Calculated properties

At the r2SCAN level, Tb$_2$PtZn in P2$_1$/m, #11 shows a mean atomic volume of 22.6 Å3/atom.